## TaWMo2S8 [P3m1], on the lattice of TaWMo2Se8
vdW-DF2 results
remark: doubtful
electronic density of states near the Fermi level (within about 0.4 eV): 0.199 states/eV per atom

## B2 MnZn [Pm-3m]
PBE results
electronic density of states near the Fermi level (within about 0.4 eV): 0.609 states/eV per atom
maximum site-projected spin moment: 3.369 μB
lab value: Mn0.50Zn0.50 (alloy, β1, CsCl type, Pm-3m): ordered moment = 3.4 μB (for Mn, canted, total Mn moment, neutron diffraction)